Calculated properties

With r²SCAN molecular dynamics, we obtain for the recoil ejection of AlF2 from the surface of fluorinated (0001) surface of α-Al$_{2}$O$_{3}$, with 5.1 terminal and 5.1 bridging F per nm² (14.82 eV outward normal kick, whole AlF$_{2}$ moiety with shared ligands, anchored by 2 Al-O and 2 F-Al bonds, Al 1.61 Å below the highest atom, 1.37 nm² cell, 0 K, 1 trajectory) a kinetic energy of the AlF2 along the normal (at 8.11 fs) of 12.91 eV, a kinetic energy of the AlF2 along the normal (at 16.72 fs) of 9.63 eV, a kinetic energy of the AlF2 along the normal (at 27.32 fs) of 6.58 eV, a kinetic energy of the AlF2 along the normal (at 40.53 fs) of 4.36 eV, a kinetic energy of the AlF2 along the normal (at 54.21 fs) of 3.15 eV and a kinetic energy of the AlF2 along the normal (at 72.61 fs) of 2.28 eV.